| formula | symmetry | case | functional | result |
|---|---|---|---|---|
| RuRb$_{2}$I$_{6}$ | Fm$\bar{3}$m | - | PBEsol | maximum spin magnetic moment on a single atom 1.197 μB |
| Hf2ZrTiO8 | C2/m | +1.5% biaxial strain in the (001) plane | PBEsol | effective mass of electrons 1.08 m_e |